Simulation summary

[DFT-HSE06] Li5GaGe2O8 (Pc): calculated energy band gap = 5.01 eV
[RPBE] (001)-oriented tetragonal Ti3Re2Ga surface (P4/mmm) (remark: on the Ti side of (001), nearest to Ti): RPBE energy barrier for H2O dissociation from the molecularly adsorbed state = 0.23 eV, transition-state energy ETS for dissociative adsorption of H2O with the RPBE functional = -0.29 eV
[DFT-r2SCAN] pyrochlore Nd2Hf2O7: formation energy from the elements = -3.83 eV atom⁻¹
[r2SCAN+rVV10] hexagonal Ca3AgAl3Ge2 (P-62m): formation energy from the elements = -0.55 eV atom⁻¹
[HSE06+D3] monoclinic MgIn2GeN4 (Pc): formation energy from the elements = -0.37 eV atom⁻¹
[DFT-r2SCAN] DyRu2B (Pnma): formation energy from the elements = -0.51 eV atom⁻¹
[DFT-r2SCAN] β-MoGe2: rigidity modulus = 152 GPa, modulus of elasticity = 354 GPa
[r2SCAN+rVV10] Pb2InI5 (I4/mcm), (103) surface: γ_surf = 0.22 J/m²
[DFT-r2SCAN] hexagonal Hf5Al3 (P6_3/mcm): Fermi velocity (RMS average) = 2.33 10⁵ m/s, ωp (E ∥ a) = 2.31 eV, intraband plasma frequency for b-axis polarisation = 2.31 eV, plasma frequency ωp along c = 2.63 eV
[G₀W₀@r2SCAN] orthorhombic CsLaZnTe3 (Cmcm), start: r²SCAN: lowest direct r2SCAN+G0W0 bandgap = 2.71 eV, energy of the minimum direct gap above Eg in r²SCAN-based G₀W₀ = 0.00 eV; vs expt.: band gap 2.12 eV (orthorhombic, approximate)
[r2SCAN+rVV10] tetragonal Ba2Zn3Ga5 (P-4m2): mean atomic volume = 21.6 Å^3/atom
[DFT-r2SCAN] Nb4InC2 (Cmcm): density ρ = 8.12 g/cm³, energy relative to competing phases = 149 meV per atom, crystal binding energy relative to isolated atoms = 6.60 eV atom⁻¹, N(EF) = 0.47 per eV per atom